Simulation summary

We ran transition-state theory on rev-vdW-DF2//r2SCAN+rVV10 (no better than guessing on published processes) on the initial uptake of dichlorobis(cyclopentadienyl)hafnium after the inhibitor acetic acid (100 Pa; a full layer wherever it stays) on bare Cu(111) versus amorphous SiO2 with 4.1 OH per nm² (precursor at 10 Pa) (remark: this method missed its lab check on sticking probabilities; first steps on ideal surfaces, not a film's selectivity; one patch of a glass that a learned potential made; the limits are for a further step that takes 1 s or no time; the reference surface relaxed to a lower form; the slab has a lower form; this approach missed its lab check on selectivity; uptake on Cu(111) is rough; uptake on SiO2 is rough) and found that its lower limit of log10 of the uptake rate on Cu(111) over that on SiO2 (150 °C) is -2.6 and its upper limit of log10 of the uptake rate on Cu(111) over that on SiO2 (150 °C) is 14.5.